First-principles data

Formula & Symmetry & Method & Largest local moment [Bohr magnetons] & μ_0M_s [T] & Spin polarization ratio at the Fermi energy (absolute value) [%] \\
\hline
hexagonal V5Ge3 & No. 193 & r²SCAN & 1.47 & 0.17 & 20 \\